With DFT (PBEsol), we obtain for Ag₂CuIn (I-4m2, tetragonal) a formation energy of 0.00 eV per atom.
Calculations on IrFe2Ni (P3m1) with MACE-MPA-0 (machine-learned potential) yield a formation energy of 0.07 eV per atom.
With DFT (PBEsol), we obtain for Ba₂O₉PbTi₃ (P-3m1, trigonal) an elastic constant C13 of 104.7 GPa, an elastic constant C33 of 340.4 GPa, an elastic constant C44 of 103.2 GPa, a Poisson's ratio (Hill average) of 0.251, a longitudinal speed of sound in a polycrystal of 6.912 km/s and a transverse speed of sound in a polycrystal of 3.983 km/s.
Calculations on ordered Cd₀.₂₅Zn₀.₇₅O (Cm, monoclinic) with MACE-MPA-0 (machine-learned potential) yield a lowest optical phonon at the zone centre (negative if imaginary) of 63.04 cm⁻¹.